DFT results

1. Co2WGe2 [Fmmm]: PBEsol elastic Debye temperature 277.0 K
2. Ag6Pt5 [C2/m]: PBEsol elastic Debye temperature 251.9 K
3. As4BeMgPbSn [I-4]: r2SCAN elastic Debye temperature 267.0 K
4. Hf2La2O5Se2 [I4/mmm]: PBEsol elastic Debye temperature 344.7 K
5. SrLu2F8 [C2/m]: PET-MAD-S 1.6 (machine-learned potential) elastic Debye temperature 320.0 K
6. Cu2Fe2Ni2Pd [P-1]: EAM (force field) elastic Debye temperature 319.9 K
7. Al2O6PbSn [Amm2]: PBEsol elastic Debye temperature 360.6 K, hole mass (harmonic mean over directions) 1.282 m_e
8. Al4Au3Pd [Cc]: PET-OMat-S (machine-learned potential) elastic Debye temperature 261.6 K
9. CaSbO4 [P-1]: PBEsol elastic Debye temperature 395.4 K
10. NbPb2 [Fddd]: PBEsol elastic Debye temperature 224.6 K
11. C3Ti2V2 [C2/m]: PBEsol elastic Debye temperature 817.8 K
12. MgCd2ZnSe4 [P3m1]: PBEsol elastic Debye temperature 204.1 K
13. CN5Nb4Ta2 [C2/m]: PBEsol elastic Debye temperature 668.7 K
14. Al12CuNi [R-3]: PET-OMat-S (machine-learned potential) elastic Debye temperature 382.4 K
15. NiAu5Cu6 [Cmmm]: PBEsol elastic Debye temperature 265.4 K
16. Ba2Lu4O9Sr [R3]: MACE-MPA-0 (machine-learned potential) elastic Debye temperature 354.1 K
17. Ge3Pb3Sn2 [Fmm2]: SevenNet-l3i5 (machine-learned potential) elastic Debye temperature 96.30 K
18. GaHf2N [R-3m]: PBEsol elastic Debye temperature 369.9 K
19. Co3Cu5 [P2/m]: SevenNet-l3i5 (machine-learned potential) elastic Debye temperature 380.9 K
20. AgGa2Sc2 [C2/m]: PBEsol elastic Debye temperature 328.3 K
21. Al2Co3NiPt4 [Amm2]: EAM (force field) elastic Debye temperature 295.7 K
22. CuGe2Sr2 [C2/m]: PBEsol elastic Debye temperature 266.1 K
23. HgSe2Tl2 [Pbam]: PBEsol elastic Debye temperature 95.85 K
24. Fr3KBr3Cl [Amm2]: r2SCAN elastic Debye temperature 104.2 K
25. Ir2La4Rh [C2/m]: PBEsol elastic Debye temperature 167.2 K
26. NiSbAs [Pmn21]: PBEsol elastic Debye temperature 325.6 K
27. Hf2Ga2Al [Fdd2]: PBEsol elastic Debye temperature 353.3 K
28. Cl3FK2V [Immm]: PBEsol (remark: not the ground state) elastic Debye temperature 278.4 K
29. As3Ga6N5Y2 [Amm2]: PET-MAD-S 1.6 (machine-learned potential) elastic Debye temperature 413.1 K
30. AlW5 [C2/m]: EAM (force field) elastic Debye temperature 351.7 K
31. CaIn2Ni2 [P-1]: r2SCAN elastic Debye temperature 251.8 K
32. Mn3NiSn8 [P422]: MACE-MPA-0 (machine-learned potential) (remark: not the ground state) elastic Debye temperature 249.7 K